Calculated properties

HSE06 on r2SCAN geometries run on amorphous 1:1:2 indium-gallium-zinc oxide, nearest metal to an H on metal at an O vacancy holding one H (charge -1; with two electrons trapped on metals) (remark: such values missed their lab check; a learned potential made the glass; most sites may ionize in a larger cell; most sites include a lasting rearrangement of the glass; most sites are probably less stable than at charge +1) finished: site-averaged magnitude of the ⁶⁷Zn NMR quadrupolar coupling C_Q (7 such Zn sites) = 23.5 MHz, minimum absolute nuclear quadrupole coupling constant C_Q of zinc-67 among 7 sites where that atom is zinc = 16.4 MHz, maximum magnitude of the ⁶⁷Zn quadrupolar coupling constant C_Q over 7 sites where that atom is Zn = 37.8 MHz, 1σ spread in the magnitude of C_Q(⁶⁷Zn) across 7 Zn sites = 7.3 MHz
r2SCAN run on amorphous ternary oxide containing indium and zinc in a mole ratio of 1 to 3, nearest metal to an H on metal at an O vacancy holding one H (charge -1; with two electrons trapped on metals) (remark: such values missed their lab check; a learned potential made the glass; most sites may ionize in a larger cell; some sites include a lasting rearrangement of the glass; most sites are probably less stable than at charge +1) finished: site-averaged magnitude of the ⁶⁷Zn NMR quadrupolar coupling C_Q (8 such Zn sites) = 22.2 MHz, minimum absolute nuclear quadrupole coupling constant C_Q of zinc-67 among 8 sites where that atom is zinc = 14.2 MHz, maximum magnitude of the ⁶⁷Zn quadrupolar coupling constant C_Q over 8 sites where that atom is Zn = 33.9 MHz, 1σ spread in the magnitude of C_Q(⁶⁷Zn) across 8 Zn sites = 6.7 MHz
HSE06 on r2SCAN geometries run on amorphous 5:1:3 indium-gallium-zinc oxide, metal atom (of those within 4 Å) whose 1s level changes most at interstitial H (charge +1) (remark: such values missed their lab check; a learned potential made the glass; some sites aren't minima in HSE06; some sites include a lasting rearrangement of the glass) finished: site-averaged magnitude of the ⁶⁷Zn NMR quadrupolar coupling C_Q (6 such Zn sites) = 26.3 MHz, minimum absolute nuclear quadrupole coupling constant C_Q of zinc-67 among 6 sites where that atom is zinc = 17.4 MHz, maximum magnitude of the ⁶⁷Zn quadrupolar coupling constant C_Q over 6 sites where that atom is Zn = 46.4 MHz, 1σ spread in the magnitude of C_Q(⁶⁷Zn) across 6 Zn sites = 12.5 MHz
LAK on r2SCAN geometries run on amorphous InGaZnO4, metal with a share of the trapped electrons at an O vacancy holding one H (charge -1; with two electrons trapped on metals) (remark: such values missed their lab check; a learned potential made the glass; some sites may ionize in a larger cell; some sites include a lasting rearrangement of the glass; most sites are probably less stable than at charge +1) finished: size of the quadrupole coupling C_Q of ⁶⁷Zn (mean over the 3 sites where it's bonded to 4 O) = 12.2 MHz